Calculated properties

Formula  Space group  Theory  Remark  ω_max(Γ) [cm^-1]
cubic ZrAl3  -  r2SCAN meta-GGA  without LO-TO splitting  334
LiAlO2  I-42d  HISS  without LO-TO splitting  790